Formula & Space group & System & Method & Energy of formation [eV] \\
\hline
B4PAs2Sb & R3m & neutral Sb-on-P antisite, 32-atom cell, from the pure elements & DFT (PBEsol) & 1.56 \\